First-principles data

adsorbed CO on the (100) surface of iridium, 1.19 nm² of surface per periodic cell by RPBE//rev-vdW-DF2 (remark: a forced packing, past saturation) => ΔE$_{ads}$ per adsorbate (mean, 15.1 nm^-2, negative = exothermic) -0.90 eV, ΔE$_{ads}$ per adsorbate (mean, 16.8 nm^-2, negative = exothermic) -0.53 eV